DFT results

Crystal, Method, Remark, Energy of the substitutional Fe above the most stable state of Fe there [eV], Energy of the pair of substitutional Fe and a vacancy on Al sites above the most stable state of Fe there [eV], Energy of the Fe interstitial or interstitialcy above the most stable state of Fe there [eV]
Fe diffusion in fcc Al (bulk), r2SCAN, this method missed its lab check, 0.00, 0.72, 1.77